Computed values

When W in place of Al at the Σ = 5 (310) symmetric tilt grain boundary (tilt axis [001]) in θ-CuAl2 (1 solute atom per 0.91 nm²) is calculated with RPBE (remark: not checked against measurements), the Rice-Wang change in the work of separation per solute atom (negative if embrittling) (solute left where the cleavage finds it) is 0.90 eV.
When an additional F atom in a-Hf41Si11N48 (in one cell, at the highest saddle of the easiest endless path, with nearby atoms Hf 2.12, Hf 2.12, Hf 2.20, N 2.40 Å away, without zero-point energy) is calculated with DFT-r2SCAN (remark: not checked against measurements; for H in metallic glasses such barriers are mostly above the measured ones; a learned potential made the glass), the activation energy of permeation (per atom, from F2 gas) is -2.80 eV.